compound; space group; functional; remark; magnetic moment per atom [μ_B/atom]
V₆Ta₂Hf; Imma; PBE; -; 0.00
A-site-ordered perovskite Fe₄Cu₃CaO₁₂; Im3̄; r2SCAN; -; 0.65
AgRb₃Cl₂; P6̄2m; PBE; -; 0.00
Ni₉Se₂S₆; I4/mmm; PBE; -; 0.00
Ga₄Ir₄Ca; Imm2; r2SCAN; -; 0.00
melilite-type strontium magnesium disilicate; -; HSE06; -; 0.00
Th₃BeO₇; C222₁; r2SCAN; -; 0.00
MgTl₂F₄; I4/mmm; PBE; -; 0.00
BiAg₃S₃; R3c; r2SCAN; -; 0.00
Ti₃SbH; Pm3̄m; PBEsol; -; 0.00
Cu₂LaBaO₅; P4/mmm; PBEsol; the magnetic order is undecided; 0.00
Mn₂VB₃; Cmcm; r2SCAN; -; 0.69
VCrLiO₄; Imma; r2SCAN; -; 0.00
IrTe₆Cl₃; R3̄c; r2SCAN+D4; -; 0.00
AgCs₂PS₄; I4̄; r2SCAN+rVV10; -; 0.00
MgY₂Si₂; P4/mbm; PBE; -; 0.00
NaAu; Fd-3m; r2SCAN; -; 0.00
Cs₂Si₂S₅; I4̄2m; r2SCAN+rVV10; -; 0.00
TaOsSb; F-43m; PBE; -; 0.00
lithium tetrafluoronickelate(II); Imma; r2SCAN+U; -; 0.00
MgWTcO6; P-421m; r2SCAN+U; -; 0.00
RaMn2ThO6; P4/mmm; r2SCAN; -; 0.80
Re₂Zr; P6₃/mmc; PBE; -; 0.00
β-silicon nitride; -; r2SCAN; -; 0.00